Computed values

When BaSrSH2 (C2/m) is calculated with r²SCAN-L, the Ba2SH2–Sr2SH2 mixing energy (P-3m1 endmembers as reference) is 11.49 meV per atom.